Simulation summary

Crystal & Symmetry & System & Functional & Remark & Result \\
\hline
orthorhombic AlGaSb$_5$Tl$_3$ & Imm2, No. 44 & biaxially strained by -0.8% in the (010) plane & r2SCAN meta-GGA & - & maximum first-shell Ga–neighbour separation r$_{max}$ 2.705 Å; strain perpendicular to the (010) plane 0.582 % \\
orthorhombic Al$_4$GaNP$_4$ & Imm2, No. 44 & uniaxially strained by +1% along [001] & r2SCAN meta-GGA & - & maximum first-shell Ga–neighbour separation r$_{max}$ 2.362 Å; average lateral strain -0.324 % \\
orthorhombic silver gallium ditelluride & Amm2, No. 38 & uniaxially strained by -2.4% along [010] & r2SCAN meta-GGA & - & maximum first-shell Ga–neighbour separation r$_{max}$ 2.887 Å; average lateral strain 0.860 % \\
Ga4AlP2As3 & Imm2 & -1.2% biaxial strain in the (010) plane & r2SCAN meta-GGA & - & maximum first-shell Ga–neighbour separation r$_{max}$ 2.432 Å; strain perpendicular to the (010) plane 0.670 % \\
GaAl3P2As2 & Amm2 & -0.8% biaxial strain in the (010) plane & HSE06 hybrid DFT & - & maximum first-shell Ga–neighbour separation r$_{max}$ 2.441 Å; strain perpendicular to the (010) plane 0.484 % \\
Ga6AsP5 & C222 & -1.6% uniaxial strain along [010] & r2SCAN meta-GGA & - & maximum first-shell Ga–neighbour separation r$_{max}$ 2.422 Å; average lateral strain 0.488 % \\
monoclinic Ga$_2$GeIn$_2$O$_8$ & C2/m, No. 12 & biaxially strained by -2% in the (001) plane & r2SCAN meta-GGA & - & maximum first-shell Ga–neighbour separation r$_{max}$ 1.873 Å; strain perpendicular to the (001) plane 1.712 % \\
monoclinic Co$_6$FeGa$_3$ & P2$_1$/m, No. 11 & uniaxially strained by -1.5% along [100] & DFT (PBEsol) & - & maximum first-shell Ga–neighbour separation r$_{max}$ 2.862 Å; average lateral strain 0.516 % \\
orthorhombic AlAs$_3$Ga$_3$P & Pmm2, No. 25 & uniaxially strained by -3% along [100] & HSE06 hybrid DFT & - & maximum first-shell Ga–neighbour separation r$_{max}$ 2.459 Å; average lateral strain 0.676 % \\
MnNi5Ga6 & Immm & +2% biaxial strain in the (001) plane & DFT (PBEsol) & not the ground state & maximum first-shell Ga–neighbour separation r$_{max}$ 3.136 Å; strain perpendicular to the (001) plane -1.920 % \\
monoclinic C$_2$H$_{12}$Ga$_2$N$_2$ & P2$_1$/c, No. 14 & at a pressure of 4 GPa & r2SCAN+D3(BJ) & - & maximum first-shell Ga–neighbour separation r$_{max}$ 1.568 Å; relative volume variation -18.15 % \\
orthorhombic CeGa & Cmcm, No. 63 & biaxially strained by -1% in the (001) plane & DFT (PBEsol) & - & maximum first-shell Ga–neighbour separation r$_{max}$ 2.572 Å; strain perpendicular to the (001) plane 0.729 % \\
BaRu2Ga5 & Immm & +0.5% biaxial strain in the (001) plane & r2SCAN meta-GGA & - & maximum first-shell Ga–neighbour separation r$_{max}$ 3.256 Å \\
orthorhombic AgCuGa$_3$Ni$_3$ & Pmm2, No. 25 & - & r2SCAN meta-GGA & - & maximum first-shell Ga–neighbour separation r$_{max}$ 2.835 Å \\
Au2GaSn2 & Cmc21 & +2.4% uniaxial strain along [010] & r2SCAN meta-GGA & - & maximum first-shell Ga–neighbour separation r$_{max}$ 2.751 Å; average lateral strain -0.928 % \\
ScInGaAlAs4 & Pm & at 2 GPa & r2SCAN meta-GGA & - & maximum first-shell Ga–neighbour separation r$_{max}$ 2.465 Å; relative volume variation -2.858 % \\
monoclinic Al$_3$GaIn$_6$P$_{10}$ & Pm, No. 6 & biaxially strained by -4.5% in the (100) plane & HSE06 hybrid DFT & - & maximum first-shell Ga–neighbour separation r$_{max}$ 2.454 Å; strain perpendicular to the (100) plane 2.958 % \\
Sr3Ga2As4 & C2/c & -0.8% biaxial strain in the (100) plane & HSE06 hybrid DFT & - & maximum first-shell Ga–neighbour separation r$_{max}$ 2.539 Å; strain perpendicular to the (100) plane 0.521 % \\
orthorhombic Al$_3$As$_4$Ga$_4$N$_3$ & Imm2, No. 44 & - & r2SCAN meta-GGA & - & maximum first-shell Ga–neighbour separation r$_{max}$ 2.382 Å \\
monoclinic Al$_4$GaN$_8$Sc$_3$ & Cm, No. 8 & biaxially strained by +1% in the (010) plane & HSE06 hybrid DFT & - & maximum first-shell Ga–neighbour separation r$_{max}$ 2.040 Å; strain perpendicular to the (010) plane -0.754 % \\
monoclinic Ga$_2$ScSe$_6$Y$_3$ & Cm, No. 8 & biaxially strained by -0.8% in the (100) plane & r2SCAN meta-GGA & - & maximum first-shell Ga–neighbour separation r$_{max}$ 3.345 Å; strain perpendicular to the (100) plane 0.526 % \\
orthorhombic GaY & Cmcm, No. 63 & uniaxially strained by -1% along [100] & r2SCAN meta-GGA & - & maximum first-shell Ga–neighbour separation r$_{max}$ 2.604 Å; average lateral strain 0.276 % \\
monoclinic AsGaIn$_5$N$_5$ & Cm, No. 8 & biaxially strained by +2% in the (001) plane & r2SCAN meta-GGA & - & maximum first-shell Ga–neighbour separation r$_{max}$ 2.142 Å; strain perpendicular to the (001) plane -1.960 % \\
GaAlBi2 & Pmm2, #25 & biaxially strained by +1.5% in the (001) plane & r2SCAN meta-GGA & - & maximum first-shell Ga–neighbour separation r$_{max}$ 2.769 Å; strain perpendicular to the (001) plane -1.460 % \\